We ran PET-OMat-S (machine-learned potential) on the (100) face of VO2(R) (film 4.6 angstroms in thickness) and found that its surface energy σ is 1.00 J/m^2.

We ran PET-OMat-S (machine-learned potential) on the (10-10) face of rhombohedral RhCo (space group R-3m, no. 166) (film 4.6 angstroms in thickness) and found that its surface energy σ is 2.21 J/m^2.

When the (100) face of tetragonal MgO (space group P42/mnm, no. 136) (film 11.1 angstroms in thickness) is calculated with AM05 (remark: doubtful: it includes the strain energy of another functional's geometry), the surface energy σ is 1.05 J/m^2. In experiments on MgO (Fm-3m), the surface energy is 1.2 J/m² ((100) face, fracture energy, fracture experiments).

We ran PET-OMat-S+D3(BJ) (machine-learned potential) on the (11-20) face of CuPt-ordered GaP0.5As0.5 (space group R3m, no. 160) (film 4.0 angstroms in thickness) and found that its surface energy σ is 0.74 J/m^2.

When the (11-20) face of rhombohedral ordered Cd0.4Zn0.6S0.8Se0.2 (space group R3m, no. 160) (film 4.0 angstroms in thickness) is calculated with PET-MAD-S 1.6 (machine-learned potential), the surface energy σ is 0.37 J/m^2.

When the (100) face of ferroelectric orthorhombic HfO2 (film 10.4 angstroms in thickness) is calculated with SevenNet-l3i5 (machine-learned potential) (remark: doubtful: the cells may differ in a second way, such as a distortion that only some of them made, so their differences needn't come from the stated change), the surface energy σ is 1.09 J/m^2.

When the (010) face of orthorhombic NbW2Mo3 (space group Cmm2, no. 35) (film 9.0 angstroms in thickness) is calculated with PET-OMat-S (machine-learned potential), the surface energy σ is 2.82 J/m^2.

When the (010) face of orthorhombic LiSr2Ge3 (space group Pnnm, no. 58) (film 5.9 angstroms in thickness) is calculated with DFT (PBE) (remark: doubtful: it includes the strain energy of another functional's geometry), the surface energy σ is 0.44 J/m^2.

We ran LDA (VWN) on the (11-20) face of hexagonal ordered Hf0.25Zr0.75 (space group P-6m2, no. 187) (film 9.5 angstroms in thickness) (remark: doubtful: it includes the strain energy of another functional's geometry) and found that its surface energy σ is 1.97 J/m^2.

We ran DFT (PBEsol) on the (11-20) face of trigonal SnCSi (space group P3m1, no. 156) (film 3.6 angstroms in thickness) and found that its surface energy σ is 1.21 J/m^2.

When the (010) surface of Pt2Mo-type VNi2 (space group Immm) (5.3 Å film) is calculated with MEAM (force field), the surface energy σ is 2.54 J/m^2.

We ran PET-MAD-S 1.6 (machine-learned potential) on the (010) surface of TaW (space group Cmmm) (6.9 Å film) and found that its surface energy σ is 2.95 J/m^2.

When the (100) surface of Li2Mg (space group Cmcm) (4.9 Å film) is calculated with DFT (PBE), the surface energy σ is 0.48 J/m^2.

When the (010) surface of VTaNbC3 (space group Imm2) (6.6 Å film) is calculated with DFT (PBE), the surface energy σ is 1.37 J/m^2.

We ran PET-MAD-S 1.6+D3(BJ) (machine-learned potential) on the (11-20) face of rhombohedral ordered Ga0.2Al0.8P0.8As0.2 (space group R3m, no. 160) (film 5.8 angstroms in thickness) and found that its surface energy σ is 1.13 J/m^2.

We ran DFT-LDA on the (0001) face of rhombohedral GaAlO3 (space group R-3, no. 148) (film 13.4 angstroms in thickness) (remark: doubtful: it includes the strain energy of another functional's geometry) and found that its surface energy σ is 1.24 J/m^2.

We ran DFT (PBEsol) on the (10-10) face of hexagonal TiNiGa (space group P-62m, no. 189) (film 11.6 angstroms in thickness) and found that its surface energy σ is 2.44 J/m^2.

We ran PW91 on the (010) face of monoclinic Cu2GeS3 (space group Cc, no. 9) (film 16.7 angstroms in thickness) (remark: doubtful: it includes the strain energy of another functional's geometry) and found that its surface energy σ is 0.37 J/m^2.

When the (010) face of monoclinic ordered Hf0.5Zr0.5O2 (space group Pc, no. 7) (film 10.1 angstroms in thickness) is calculated with DFT (PBEsol), the surface energy σ is 1.88 J/m^2.

When the (110) surface of MgPb4SnS6 (space group P2/m) (7.2 Å film) is calculated with DFT (PBEsol) (remark: doubtful: it includes the strain energy of another functional's geometry), the surface energy σ is 0.43 J/m^2.

We ran EAM (force field) on the (001) surface of Ni2Cu3 (space group Immm) (6.2 Å film) and found that its surface energy σ is 2.49 J/m^2.

We ran DFT (PBEsol) on the (110) face of clausthalite (PbSe) (film 15.4 angstroms in thickness) (remark: doubtful: it includes the strain energy of another functional's geometry) and found that its surface energy σ is 0.51 J/m^2.

When the (101) surface of CuO (space group P42/mmc) (10.1 Å film) is calculated with BLYP, the surface energy σ is 0.64 J/m^2.

We ran DFT (PBE) on the (11-20) face of hexagonal Sc4CdPb (space group P-6m2, no. 187) (film 10.0 angstroms in thickness) (remark: doubtful: it includes the strain energy of another functional's geometry) and found that its surface energy σ is 1.11 J/m^2.

When the (001) face of rock-salt HfC (film 18.4 angstroms in thickness) is calculated with DFT (PBEsol), the surface energy σ is 1.95 J/m^2. In experiments on HfC (phase not stated), the mean surface energy is 1.825 J/m² (1773 K, multiphase equilibrium).

We ran CHGNet 0.3.0 (machine-learned potential) on the (010) face of orthorhombic ordered Sn0.5Si0.5O2 (space group Cmmm, no. 65) (film 15.9 angstroms in thickness) and found that its surface energy σ is 1.01 J/m^2.

When the (010) face of orthorhombic ordered W0.5Mo0.5 (space group Cmmm, no. 65) (film 4.5 angstroms in thickness) is calculated with DFT (PBE), the surface energy σ is 2.93 J/m^2.

When the (0001) surface of rhombohedral Bi (space group R-3m) (11.6 Å film) is calculated with PBEsol+SOC (remark: doubtful: it includes the strain energy of another functional's geometry), the surface energy σ is 0.26 J/m^2. Measurements on Bi (phase not stated) find a mean surface energy of 0.55 J/m² (523 K, approximate value).

We ran PET-OMat-S (machine-learned potential) on the (001) face of body-centered cubic Ta (film 6.6 angstroms in thickness) and found that its surface energy σ is 2.60 J/m^2. When Ta (Im-3m) is measured, the mean surface energy is 2.5 J/m² (solid-vapor, at the melting point).

We ran revPBE on the (11-20) face of trigonal Al2NP (space group P3m1, no. 156) (film 8.7 angstroms in thickness) (remark: doubtful: it includes the strain energy of another functional's geometry) and found that its surface energy σ is 0.19 J/m^2.

When the (001) face of tetragonal Ti2NbN3 (space group I4/mmm, no. 139) (film 12.8 angstroms in thickness) is calculated with LDA (VWN) (remark: doubtful: it includes the strain energy of another functional's geometry), the surface energy σ is 1.89 J/m^2.

We ran DFT (PBE) on the (11-20) surface of MnFeTe2 (space group P-3m1) (4.1 Å film) and found that its surface energy σ is 0.32 J/m^2.